Calculated properties

## gaseous YCp2, name: bis(cyclopentadienyl)yttrium
binary-encounter-Bethe (BEB) theory on Hartree-Fock orbitals with an ωB97M-V threshold results
remark: not checked against measurements; Hartree-Fock's electronic state may differ from DFT's
total ionisation cross section σ_ion for 8 eV electrons: 2.30 Å²
total ionisation cross section σ_ion for 10 eV electrons: 3.79 Å²
total ionisation cross section σ_ion for 12 eV electrons: 5.81 Å²
total ionisation cross section σ_ion for 15 eV electrons: 8.32 Å²
total ionisation cross section σ_ion for 20 eV electrons: 13.3 Å²
total ionisation cross section σ_ion for 30 eV electrons: 20.4 Å²

## gaseous SnMe3(OPh), name: trimethyl(phenoxo)tin
binary-encounter-Bethe (BEB) theory on Hartree-Fock orbitals with an ωB97M-V threshold results
remark: not checked against measurements
total ionisation cross section σ_ion for 8 eV electrons: 0.0622 Å²
total ionisation cross section σ_ion for 10 eV electrons: 0.726 Å²
total ionisation cross section σ_ion for 12 eV electrons: 1.75 Å²
total ionisation cross section σ_ion for 15 eV electrons: 3.93 Å²
total ionisation cross section σ_ion for 20 eV electrons: 9.52 Å²
total ionisation cross section σ_ion for 30 eV electrons: 17.8 Å²

## gaseous Mo(iPrCp)2H2, name: dihydridobis(isopropylcyclopentadienyl)molybdenum
binary-encounter-Bethe (BEB) theory on Hartree-Fock orbitals with an ωB97M-V threshold results
remark: not checked against measurements; Hartree-Fock's electronic state may differ from DFT's
total ionisation cross section σ_ion for 8 eV electrons: 0.641 Å²
total ionisation cross section σ_ion for 10 eV electrons: 1.58 Å²
total ionisation cross section σ_ion for 12 eV electrons: 3.71 Å²
total ionisation cross section σ_ion for 15 eV electrons: 7.88 Å²
total ionisation cross section σ_ion for 20 eV electrons: 17.1 Å²
total ionisation cross section σ_ion for 30 eV electrons: 30.6 Å²

## gaseous Ru(PH3), name: (phosphine)ruthenium
binary-encounter-Bethe (BEB) theory on Hartree-Fock orbitals with an ωB97M-V threshold results
remark: not checked against measurements; Hartree-Fock's electronic state may differ from DFT's; a species has a lower, rearranged form
total ionisation cross section σ_ion for 8 eV electrons: 0.545 Å²
total ionisation cross section σ_ion for 10 eV electrons: 1.23 Å²
total ionisation cross section σ_ion for 12 eV electrons: 2.06 Å²
total ionisation cross section σ_ion for 15 eV electrons: 3.35 Å²
total ionisation cross section σ_ion for 20 eV electrons: 5.64 Å²
total ionisation cross section σ_ion for 30 eV electrons: 8.38 Å²

## gaseous BaMe2, name: dimethylbarium
binary-encounter-Bethe (BEB) theory on Hartree-Fock orbitals with an ωB97M-V threshold results
remark: not checked against measurements; too low, as an outer core shell is left out
total ionisation cross section σ_ion for 8 eV electrons: 0.529 Å²
total ionisation cross section σ_ion for 10 eV electrons: 1.87 Å²
total ionisation cross section σ_ion for 12 eV electrons: 3.00 Å²
total ionisation cross section σ_ion for 15 eV electrons: 5.33 Å²
total ionisation cross section σ_ion for 20 eV electrons: 8.28 Å²
total ionisation cross section σ_ion for 30 eV electrons: 11.5 Å²

## gaseous aniline
binary-encounter-Bethe (BEB) theory on Hartree-Fock orbitals with an ωB97M-V threshold results
remark: not checked against measurements
total ionisation cross section σ_ion for 8 eV electrons: 0.0171 Å²
total ionisation cross section σ_ion for 10 eV electrons: 0.630 Å²
total ionisation cross section σ_ion for 12 eV electrons: 1.42 Å²
total ionisation cross section σ_ion for 15 eV electrons: 2.83 Å²
total ionisation cross section σ_ion for 20 eV electrons: 5.72 Å²
total ionisation cross section σ_ion for 30 eV electrons: 10.3 Å²

## gaseous YCl2, name: yttrium dichloride
binary-encounter-Bethe (BEB) theory on Hartree-Fock orbitals with an ωB97M-V threshold results
remark: not checked against measurements; Hartree-Fock's electronic state may differ from DFT's
total ionisation cross section σ_ion for 8 eV electrons: 0.421 Å²
total ionisation cross section σ_ion for 10 eV electrons: 0.987 Å²
total ionisation cross section σ_ion for 12 eV electrons: 1.42 Å²
total ionisation cross section σ_ion for 15 eV electrons: 3.09 Å²
total ionisation cross section σ_ion for 20 eV electrons: 5.85 Å²
total ionisation cross section σ_ion for 30 eV electrons: 8.83 Å²

## gaseous Ni(C2H4)(CO), name: carbonyl(ethylene)nickel
binary-encounter-Bethe (BEB) theory on Hartree-Fock orbitals with an ωB97M-V threshold results
remark: not checked against measurements; its ionization threshold is unsure; Hartree-Fock's electronic state may differ from DFT's
total ionisation cross section σ_ion for 8 eV electrons: 0.0671 Å²
total ionisation cross section σ_ion for 10 eV electrons: 0.258 Å²
total ionisation cross section σ_ion for 12 eV electrons: 0.607 Å²
total ionisation cross section σ_ion for 15 eV electrons: 1.40 Å²
total ionisation cross section σ_ion for 20 eV electrons: 3.12 Å²
total ionisation cross section σ_ion for 30 eV electrons: 6.31 Å²

## gaseous TaF2(NH2), name: amidodifluorotantalum
binary-encounter-Bethe (BEB) theory on Hartree-Fock orbitals with an ωB97M-V threshold results
remark: not checked against measurements; Hartree-Fock's electronic state may differ from DFT's
total ionisation cross section σ_ion for 8 eV electrons: 0.217 Å²
total ionisation cross section σ_ion for 10 eV electrons: 0.831 Å²
total ionisation cross section σ_ion for 12 eV electrons: 1.36 Å²
total ionisation cross section σ_ion for 15 eV electrons: 2.17 Å²
total ionisation cross section σ_ion for 20 eV electrons: 3.51 Å²
total ionisation cross section σ_ion for 30 eV electrons: 5.98 Å²

## gaseous SiF(NH3), name: amminefluorosilicon
binary-encounter-Bethe (BEB) theory on Hartree-Fock orbitals with an ωB97M-V threshold results
remark: not checked against measurements
total ionisation cross section σ_ion for 8 eV electrons: 0.755 Å²
total ionisation cross section σ_ion for 10 eV electrons: 1.42 Å²
total ionisation cross section σ_ion for 12 eV electrons: 2.15 Å²
total ionisation cross section σ_ion for 15 eV electrons: 3.05 Å²
total ionisation cross section σ_ion for 20 eV electrons: 4.29 Å²
total ionisation cross section σ_ion for 30 eV electrons: 6.30 Å²

## gaseous Sn(NH2), name: amidotin
binary-encounter-Bethe (BEB) theory on Hartree-Fock orbitals with an ωB97M-V threshold results
remark: not checked against measurements
total ionisation cross section σ_ion for 8 eV electrons: 0.497 Å²
total ionisation cross section σ_ion for 10 eV electrons: 1.13 Å²
total ionisation cross section σ_ion for 12 eV electrons: 1.99 Å²
total ionisation cross section σ_ion for 15 eV electrons: 3.22 Å²
total ionisation cross section σ_ion for 20 eV electrons: 4.81 Å²
total ionisation cross section σ_ion for 30 eV electrons: 6.60 Å²

## gaseous Ta(NtBu), name: (tert-butylimido)tantalum
binary-encounter-Bethe (BEB) theory on Hartree-Fock orbitals with an ωB97M-V threshold results
remark: not checked against measurements; its ionization threshold is unsure; Hartree-Fock's electronic state may differ from DFT's
total ionisation cross section σ_ion for 8 eV electrons: 0.345 Å²
total ionisation cross section σ_ion for 10 eV electrons: 1.27 Å²
total ionisation cross section σ_ion for 12 eV electrons: 2.49 Å²
total ionisation cross section σ_ion for 15 eV electrons: 4.52 Å²
total ionisation cross section σ_ion for 20 eV electrons: 8.50 Å²
total ionisation cross section σ_ion for 30 eV electrons: 13.8 Å²